DFT results

According to r²SCAN+rVV10, a neutral La monovacancy in tetragonal B2CoFeLa (I-4m2) (supercell size: 25 atoms, reference: pure elements) has a defect formation enthalpy ΔHf of 4.14 eV. According to PBEsol, InCr4NiSe8 (I-4m2) (remark: doubtful) has a lattice parameter a of 7.368 Å and a unit cell dimension c of 10.42 Å. At the SevenNet-0 (machine-learned potential) level, orthorhombic Al2GeSe (Pmmm) (remark: doubtful) shows an average volume per atom of 18.5 Å³ per atom. At the HSEsol level, the (100) surface of tetragonal LaOSn (P4/nmm) (slab thickness = 6.1 Å) shows a work function Φ of 2.72 eV. At the N12 level, orthorhombic InPd4Sb3 (Imm2) shows a formation energy from the elements of -0.47 eV atom⁻¹. At the r2SCAN level, cubic Ni3Se4V (P-43m) shows an average DOS within approximately ±0.4 eV of the Fermi level of 0.863 states/eV per atom. At the r²SCAN-L level, Hf on the Pt site in 1T-platinum ditelluride (1-in-9 replacement) shows an average DOS within approximately ±0.4 eV of the Fermi level of 0.369 states/eV per atom. At the HSE06 level, triclinic Cu2HfSSe2 (P-1) shows a calculated largest spacing between adjacent energy levels near the Fermi level of 1.542 eV and a calculated E_LUMO − E_HOMO of 1.542 eV. According to MACE-MPA-0 (machine-learned potential), TiTeSe4O12 (P-1) has a bulk elastic modulus of 35 GPa. According to HSE06, the (110) surface of tetragonal Ni2VZn (P4/mmm) (slab thickness = 9.0 Å) has a calculated band gap of 0.00 eV. At the AM05 level, the (11-20) surface of hexagonal AgIn3 (P-6m2) (slab thickness = 8.1 Å) shows a calculated band gap of 0.00 eV. According to PBEsol, the (010) surface of orthorhombic Au2Y3Zn3 (Cmcm) (slab thickness = 10.3 Å) has a work function Φ of 3.24 eV. At the r2SCAN level, Cu on the Ni site in cubic NiY2Zn (Fm-3m) (25% Cu-doped) shows a lattice parameter a of 6.952 Å, an average bond length at the dopant site (8 nearest neighbors) of 3.030 Å and a relative change in volume per atom of 1.066 %. According to optB88-vdW, a neutral Te-on-Cd antisite (next to 2 Se and 2 Te) in Cd4ZnSeTe4 (I-4m2) (30-atom cell) (remark: doubtful: the moment doesn't fit the electron count, so bands are partly filled on this k-mesh) has a net spin magnetisation per cell of 1.552 Bohr magnetons and a largest single-site spin moment (m_max) of 0.421 Bohr magnetons. According to LAK, Cs4BiSbO5 (Cm) (remark: doubtful) has a harmonic average of the effective mass of holes over crystal directions of 2.987 m0. At the r2SCAN level, the (100) surface of ReCr2O6 (P42/mnm) (6.7 Å film) shows a magnetic moment per atom of 0.70 μB per atom. At the HSE06 level, Cr substituting for Bi in Bi2Al4O9 (Pbam) (1 in 4) shows a calculated largest spacing between adjacent energy levels near the Fermi level of 3.700 eV, a calculated E_LUMO − E_HOMO of 3.700 eV and a net spin magnetisation per cell of 3 Bohr magnetons. At the TM level, the (11-20) surface of rhombohedral CdSeTe4Zn4 (R3m) (slab thickness = 8.6 Å) shows a conduction band minimum below the vacuum level of 3.56 eV. At the SCAN level, orthorhombic Pb2S3Sn (Imm2) (remark: doubtful: it includes the strain energy of another functional's geometry) shows a formation energy from the elements of -0.55 eV atom⁻¹. At the HSE06 level, the (010) surface of orthorhombic MgTe2Zn (Pna2_1) (slab thickness = 8.9 Å) shows a γ_surf of 0.26 J/m². According to r2SCAN, a neutral Ti vacancy in HfTiN2 (P63/mmc) (32-atom cell) has an average displacement of first-nearest-neighbor atoms away from the defect site of 0.098 Å and a largest host-atom relaxation distance of 0.148 Å. According to r2SCAN, a slab model of the (010) surface of yttrium orthoaluminate (thickness: approx. 11 Å, indexing: ordered cell, substitution: S for outermost O) has an IP of 6.54 eV. At the HSE06 level, Sn on the As site in tetragonal AsIn2La5 (I4/mcm) (1-in-4 replacement) shows an average DOS within approximately ±0.4 eV of the Fermi level of 0.750 states/eV per atom. At the HSE06 level, a slab model of the (001) surface of Mg2Sc2Zr (thickness: approx. 11 Å, indexing: ordered cell, substitution: Li for outermost Mg) shows a calculated band gap of 0.00 eV.